With r2SCAN+rVV10, we obtain for an unsupported (101) nanosheet comprising 6 cationic layers of t-HfO2 (P42/nmc) (orientation given for a 3.6 × 3.6 × 5.2 Å bulk cell, uncapped, aluminum doping in the outermost cation plane, 2 Al in place of Hf with 1 oxygen vacancy per 45 Å² cell) (remark: this method missed its lab check; the doped film is only metastable; the doped film is only metastable with the dopants in the middle) a segregation energy from the film's middle (negative if favorable) of -0.684 eV per Al.